amorphous InGaZnO4 (a-InGaZnO4), Ga atom (bonded to 4 O at 1.82 to 1.86 Å), melt-quench model no. 4, without defects / LAK on r2SCAN geometries (remark: such values missed their lab check; a learned potential made the glass) / quadrupole coupling C_Q of ⁷¹Ga -11.7 MHz